{"compound": "InCu2Ag3", "space_group": "P-6m2, #187", "method": "PET-OMat-S (machine-learned potential)", "ΔHf [eV atom⁻¹]": 0.13}
{"compound": "SnB2O3Br2", "space_group": "P31m, #157", "method": "vdW-DF2", "ΔHf [eV atom⁻¹]": -1.56}